DFT results

AgCu<sub>5</sub>Sn<sub>2</sub> [Pm], -1.5% uniaxial strain along [100]
functional: DFT (LDA)
unit cell dimension a: 4.756 Å
unit cell dimension b: 4.301 Å
lattice constant c: 5.520 Å
ρ<sub>calc</sub>: 9.751 g/cm3
average nearest-neighbor distance: 2.600 Å
shortest Ag nearest-neighbour distance: 2.623 Å